1. monoclinic Mg<sub>4</sub>SiTe<sub>6</sub> in Cc: r²SCAN+rVV10 electron density of states mass 0.27 m_e, effective density of conduction states at 300 K 3.6e+18 per cm³, distance to the next conduction band 0.87 eV, hole mass 0.70 m_e, hole density of states mass 0.85 m_e, effective density of valence states at 300 K 2e+19 per cm³
2. trigonal TlNpVBr<sub>6</sub> in P-31c: r²SCAN+U+rVV10 electron density of states mass 17 m_e, effective density of conduction states at 300 K 1.8e+21 per cm³, distance to the next conduction band of its spin 0.00 eV, hole density of states mass 15 m_e, effective density of valence states at 300 K 1.5e+21 per cm³, distance to the next valence band of its spin 0.00 eV